Simulation summary

- Si dangling bond (backed by two Si and one O) with P in place of the Si near the interface of HfO2/SiO2 on Si(001), at a depth of 0.6 Å in Si, measured from interface 1 between its upper (001) face and SiO2: TASK (remark: one site in one model; one charge is only metastable; the same calculation in HSE06 missed its lab check) (+1/0) charge transition level above the Si VBM -0.33 eV
- amorphous In-Ga-Zn oxide (In:Ga:Zn = 1:2:1), H atom (of a hydroxyl; nearest O at 0.966 and 2.46 Å; its O has Ga at 1.88 Å (which has 4 O), Ga at 2.04 Å (5 O)) at interstitial H (charge -1; as a hydroxyl; nearest metals Ga at 2.5 Å, Ga at 2.6 Å, Ga at 2.9 Å, Ga at 3.0 Å and Zn at 3.2 Å): r²SCAN (remark: such values missed their lab check, which had only other elements; a learned potential made the glass; metals trap two of the electrons, and in HSE06 such forms are almost never as stable as charge +1) C_Q(²H) 0.295 MHz, EFG asymmetry parameter η 0.08
- W(110) with 3.5 Cl per nm² on its terrace, etch step *WCl4 + *Cl → WCl5(g) (the W is an adatom, and takes Cl from the terrace), 1.13 nm² cell: transition-state theory on rev-vdW-DF2//r2SCAN+rVV10 (remark: not checked against measurements; the products lie above the transition state) log10 of the rate constant of crossing the barrier in s⁻¹ from the start of the path, 25 °C -3.7, log10 of the rate constant of crossing the barrier in s⁻¹ from the start of the path, 250 °C 3.3, log10 of the rate constant of crossing the barrier in s⁻¹ from the start of the path, 600 °C 7.0
- gas-phase reaction Si(CH3)2(N(CH3)2)2 + cyclo[OSiH2OSiH2] → Si(CH3)2(N(CH3)2)(OSiH2OSiH2N(CH3)2), second reactant: a molecular model of a siloxane ring of two Si; surface modeled: silica: transition-state theory with Eckart tunneling on PW6B95-D3(BJ)//ωB97X-D3(BJ) (remark: not checked against measurements; overstated, as the saddle lies below the reactants) log10 of the bimolecular rate constant in cm³/(molecule·s) at 100 °C (high-pressure limit) -17.5, log10 of the bimolecular rate constant in cm³/(molecule·s) at 200 °C (high-pressure limit) -17.2, log10 of the bimolecular rate constant in cm³/(molecule·s) at 300 °C (high-pressure limit) -17.0, log10 of the bimolecular rate constant in cm³/(molecule·s) at 400 °C (high-pressure limit) -16.9
- amorphous mixed oxide of indium, gallium and zinc in the atomic proportions 3:2:1, O atom (bonded to 1 In, 1 Ga and 1 Zn; 3.79 Å from the defect) at an O vacancy (charge +2; the missing O was bonded to 2 In and 1 Zn; nearest metals In at 2.3 Å, In at 2.6 Å, Zn at 2.8 Å, Ga at 2.9 Å and Ga at 3.4 Å): r²SCAN (remark: such values missed their lab check; a learned potential made the glass) C_Q(¹⁷O) -3.54 MHz, EFG asymmetry parameter η 0.57
- the aqueous cleavage of the Si-Si bond of Si(SiH3)F2-SiH3 (a cluster model of silicon) by water (helped by F⁻), 3 further explicit waters, etchant at 1 mol/L, associative path: ωB97M-V/SMD//B3LYP-D4 (remark: this method missed its lab check; in ωB97M-V/SMD it lies below a neighboring minimum, so is no barrier from that side) Gibbs energy ΔG of transition state 3 (hydrogen transfer step) with respect to infinitely separated reactants at 25 °C 40.0 kJ mol⁻¹
- 4H polytype of SiC (P6₃mc) with indium substituted for 6.25% of its silicon atoms (3.0×10²¹ dopants per cm³), periodic neutral impurity centers of 3m symmetry, hexagonal site with a first shell of 4 C, pristine r2SCAN lattice vectors, non-SOC calculation: LAK on r2SCAN geometries (remark: not checked against measurements; another form is close in energy, and other methods may prefer it; its carriers are neither clearly free nor bound; the valence band edge is ill-defined) calculated mean in-gap impurity-band position ⟨EIB⟩ − E_VBM (minority spin) 0.43 eV, calculated lower edge of the spin-down (minority) in-gap impurity band relative to EV -0.18 eV, calculated energy from the top of the valence band to the top of the minority-spin impurity band within the bandgap 0.85 eV, fractional occupancy of the in-gap impurity band in the minority-spin channel 37 %, projection of the spin-down (minority) in-gap impurity band onto the In atom 22 %, weight of the minority-spin in-gap impurity band on the neighbors of In 54 %
- transition state of the gas-phase protolysis Ru(C2H5)Cp(CO)2 + N2H4 → Ru(NH2NH)(C2H5)(CO)2 + CpH, singlet pathway: ωB97X-D3(BJ) magnitude of ν_imag 1354 cm^-1, sum of Hirshfeld atomic charges Σq over the fragment from reactant 1 -0.17 e
- amorphous mixed oxide of indium, gallium and zinc in the atomic proportions 1:3:6, Zn atom (bonded to 4 O; 3.60 Å from the defect) at interstitial H (charge -1; as H on metal; nearest metals Zn at 1.6 Å, Zn at 1.6 Å, In at 2.7 Å, Zn at 3.1 Å and Zn at 3.2 Å): r²SCAN (remark: such values missed their lab check; a learned potential made the glass; usually not the lowest form at this charge; includes a lasting rearrangement of the glass) electric quadrupole interaction constant C_Q(⁶⁷Zn) -17.4 MHz, EFG asymmetry parameter η 0.72
- zinc-blende GaAs (space group F-43m), N on As's site next to a vacancy of Ga, charge -2, spin 1/2, about C1 symmetry, nucleus: As with 4 Ga at 2.45 to 2.50 Å, 4.16 Å from the atom with the most spin: r2SCAN on HSE06 geometries arsenic-75 quadrupolar coupling constant CQ 13.6 MHz, site spin magnetisation (Voronoi-cell integration) 0.042 electrons
- Rh (space group Fm-3m), pair of nitrogen and oxygen interstitials, supercell of 108 sites, pair distance 3.32 Å, 1 shared host neighbour, N with 6 and O with 4 neighbouring Rh: r²SCAN change in total relaxation volume on association of the two defects 0.3 Å3, maximum host-atom displacement 0.28 Å, Bader charge on N -0.88 e, shortest N-Rh interatomic distance 1.94 Å, Bader charge on O -0.85 e, shortest O-Rh interatomic distance 1.91 Å
- aqueous cleavage of the Si-O bond of SiF3-OGe(OH)3 (a cluster model of SiGe's oxide) by water (helped by H3PO4), 3 added explicit waters, c(etchant) = 1 mol/L, along the associative path: ωB97M-V/SMD//B3LYP-D4 (remark: this method missed its lab check) ΔG of the reactant complex vs. separated reactants (25 °C) 30.2 kJ mol⁻¹, ΔG‡(TS1) vs. separated reactants (Si–O formation, 25 °C) 34.4 kJ mol⁻¹, free-energy difference at 25 °C (first intermediate, an adduct, minus separated reactants) 1.2 kJ mol⁻¹, ΔG‡(TS2) with respect to the separated reactants for Si–O bond formation at 25 °C 29.5 kJ mol⁻¹, ΔG(separated reactants → adduct Int2) at 25 °C 17.4 kJ mol⁻¹, Gibbs energy of the third activated complex (breaking of the Si-O bond and transfer of H) minus that of the separated reactants at 25 °C 41.3 kJ mol⁻¹
- amorphous indium zinc oxide with an atomic In:Zn ratio of 1:5, O atom (bonded to 4 Zn; 2.56 Å from the defect) at an O vacancy holding one H (charge -1; as H on metal; the missing O was bonded to 4 Zn; nearest metals Zn at 1.8 Å, Zn at 1.9 Å, Zn at 2.1 Å, Zn at 2.7 Å and Zn at 3.1 Å): LAK on r2SCAN geometries (remark: such values missed their lab check; a learned potential made the glass; it may ionize in a larger cell; metals trap two of the electrons, and in HSE06 such forms are almost never as stable as charge +1) C_Q(¹⁷O) -1.60 MHz
- 4H-SiC, P substituting for Si, 4H, Si(k) site, q = +1, free-carrier scattering neglected, directionally averaged: PBEsol (partly with r2SCAN force constants) + T-matrix and Boltzmann transport (remark: the same calculation in r2SCAN missed its lab check on dopants that give free carriers; the defect's scattering is probably a little low) defect density threshold for 10% suppression of κph at T = 300 K 2.9e+20 cm^-3
- polar orthorhombic ZrO2, interstitial N atom: DD-RSH-CAM (remark: a lower state may be missing; this method missed its lab check on levels) 300 K emission peak width (FWHM) for capture of a VBM hole by the -1 charge state 0.81 eV
- H-terminated Ge(110), reaction Ge2H6(g) + H* → GeH3* + GeH4(g) (exchange with a surface group; the molecule's Ge atom gives one of its own H atoms to the leaving group, and takes the surface's) at a surface Ge atom, A = 1.36 nm² per surface cell: RPBE//r2SCAN+rVV10 (remark: not checked against measurements) precursor-state adsorption energy before reaction (negative = bound) 0.17 eV, ΔE_rxn from the separated reactants to the separated products 0.05 eV, pre-desorption reaction energy, from separated reactants to adsorbed products 0.15 eV, desorption energy of the gas-phase product -0.10 eV
- single W atom on a free-standing 1H-MoS2 sheet one layer thick, with one S vacancy on its upper face, stretched 4% biaxially, adsorbed from above: r2SCAN+rVV10 Bader charge of W 0.71 e, Hirshfeld-partitioned spin magnetization on W 0.00 μB, total magnetization 0 μB, nearest-neighbour W–S distance 2.40 Å, nearest-neighbour W–Mo distance 2.44 Å
- Ge–Sn bond cleavage in GeH2(OH)-SnH3 (a cluster model of GeSn) by OH⁻ in aqueous solution, with 3 extra water molecules treated explicitly, 1 mol L⁻¹ etchant, direct pathway involving no adduct: PBE0-D3(BJ)/SMD//B3LYP-D4 (remark: this method missed its lab check) ΔG of the reactant complex vs. separated reactants (25 °C) 11.8 kJ mol⁻¹, free energy of TS1 with respect to the isolated reactants at 25 °C (Ge–O bond forming, Ge–Sn bond breaking, hydrogen transfer) 76.8 kJ mol⁻¹, intermediate free energy referenced to the free reactants (bond broken, entering group bonded to the centre, 25 °C) 23.2 kJ mol⁻¹, Gibbs free energy change from the isolated reactants to the second transition state (hydrogen transfer) at 25 °C 73.3 kJ mol⁻¹, relative free energy of the product complex (PC) at 25 °C, with the sum of the isolated reactants set to zero 27.9 kJ mol⁻¹
- amorphous SiO2 with 4.1 OH per nm², C atom (in C12H14Hf; bonded to 3 H and C; one of 2 alike) of the adsorbed product of the step O-H* + O-Hf(MeCp)2(OMe)* → (O)2Hf(MeCp)2* + MeOH (earlier: Hf(MeCp)2Me(OMe) binds at O-H and loses Me as CH4), coverage 0.69 per nm²: HSE06 ΔSCF on r2SCAN+rVV10 geometries (remark: not checked against measurements; one small patch, and a learned potential made the glass; the surface is metastable, as it has a lower form; the product may have lower forms) core-level C 1s binding-energy shift (relative to C bonded to 3 H and C in gaseous Hf(MeCp)2Me(OMe)) 0.24 eV
- oxygen interstitial (O_i) in amorphous In-Zn oxide with In:Zn = 1:2, at a site where it rests at charge 0 as a peroxide ion, with O bonded to Zn at 1.95 Å, Zn at 2.30 Å, In at 2.31 Å, and O bonded to Zn at 1.93 Å, Zn at 2.11 Å, Zn at 2.41 Å: r²SCAN (remark: a learned potential made the glass; not checked against measurements, and a related check on crystals missed; one site in one model) (0/−2) transition level above the valence band 0.53 eV
- nitrogen vacancy near the a-Al2O3/a-Si3N4 interface, mixed Al/Si coordination (2 Al, 2 Si), 0.2 Å inside a-Si3N4 from interface 2: HSE06 (remark: one site in one model) net spin polarization N↑ − N↓ in charge state +1 0.00 μB, shortest Si–Al separation across the vacancy, charge state +1 2.51 Å
- thermal ALD of Ir on Ir(211) using sequential pulses of CpIr(C2H4)2, O2 and H2, doses: 10 Pa for 2 s then 100 Pa for 10 s then 100 Pa for 10 s, with 5 s purges: a mean-field microkinetic model on rev-vdW-DF2 (worse than guessing on published processes) (remark: this model missed its lab check; every site acts as a step edge in the model; the precursor already loosens a ligand as it lands; the model has no sink for the precursor's carbon, so any that stays limits growth; no growth of Ir, with solid C favoured; that may be false, as this functional puts deposition too far uphill) net Ir GPC at 100 °C 0.0061 atoms/nm²
- MoOCl4* → MoOCl3* + Cl* on Mo(110) precovered with 8.0 Cl/nm², in-plane cell area 1.12 nm²: rev-vdW-DF2 (remark: this method missed its lab check on clean surfaces' barriers; the layer rearranges into a higher form than its reference, and a lower one may exist; an adsorbed state may be short-lived; only an estimate, as no saddle converged) forward barrier Ea,fwd, referenced to the adsorbed reactant 0.25 eV
- gas-phase reaction Al(C2H5)2(EtCp) → Al(C2H5)2(CH3) + cyclo[C(CH2)CHCHCHCH]: rev-vdW-DF2//PBE0-D3(BJ) (remark: the same calculation in ωB97M-V missed its lab check on main-group barriers; a bond opens before this saddle, over an unknown barrier) enthalpy of activation at 298 K for a single step 159.8 kJ mol⁻¹
- SiH4 adsorbed on Si0.5Ge0.5(100)-(2×1), with one H on each dimer atom, coverage 0.82 per nm², intact: RPA@PBEsol//r2SCAN+rVV10 (remark: not checked against measurements; one random arrangement of the alloy) adsorption energy (negative if bound) -0.17 eV
- amorphous indium gallium oxide with an atomic In:Ga ratio of 1:5, O atom (neighbours Ga at 1.83 Å (which has 4 O), Ga at 1.90 Å (4 O), Ga at 2.01 Å (4 O); 2.27 Å from the defect) at an O vacancy holding one H (charge +1; as H on metal; the missing O was bonded to 3 Ga; nearest metals Ga at 1.8 Å, Ga at 1.8 Å, Ga at 2.2 Å, Ga at 3.5 Å and Ga at 3.9 Å): LAK on r2SCAN geometries (remark: such values missed their lab check; a learned potential made the glass) C_Q(¹⁷O) 5.07 MHz, EFG asymmetry parameter η 0.65
- Ga–As bond cleavage in Ga(OH)2(H2O)-AsH2 (a cluster model of GaAs) by OH⁻ in aqueous solution, 6 more waters included explicitly, 1 mol dm⁻³ etchant, proceeds by hydrolysis: ωB97M-V/SMD//B3LYP-D4 (remark: this method missed its lab check; the change with temperature is unreliable; rough, as its top isn't a saddle; the metal has fewer neighbors than in many solids, so may react far more easily than its film; the metal may hold too few waters; ωB97M-V's barriers on metals are below measured ones) Gibbs free energy barrier at 80 °C (largest rise from the reactants or any preceding minimum) 76.1 kJ mol⁻¹, log₁₀(k_TST/s⁻¹) per bond (80 °C, [etchant] = 1 M) 1.6
- diamond (C), interstitial Si atom, charge q = 0, 2S = 2: HSE06 (remark: from a small supercell, whose images affect the defect strongly) 5th shortest Si–C interatomic distance 1.87 Å, bond-stretching force constant k between Si and its 5th closest C atom 8.3 eV/Å²
- SiH3(NEt2) adsorbed on bare monoclinic HfO2(-111), non-dissociative adsorption, θ = 0.76 nm⁻²: HSE06-D3//r2SCAN+rVV10 (remark: not checked against measurements) adsorption energy (negative if bound) -2.04 eV
- atomic Cl adsorbed on Al-terminated γ-TiAl(110): rev-vdW-DF2 closest Cl(ads)–Al(surf) contact 2.40 Å
- Pb2ZrTiO6 (space group R3m), interstitial As: G0W0@r2SCAN + r2SCAN relaxation energies (remark: a lower state may be missing; an unsure finite-size correction; the host's gap is unsure; not converged with the cell's size; not checked against measurements) (+5/+3) transition level above the valence band 1.81 eV
- W_In with added H near the a-HfO2/a-In3GaZn2O8 interface, depth in a-In3GaZn2O8 = 3.0 Å, relative to interface 1: HSE06 (remark: one site in one model) net spin polarization N↑ − N↓ in charge state +1 1 μB, largest atomic Hirshfeld spin population, on W, charge state +1 0.77 μB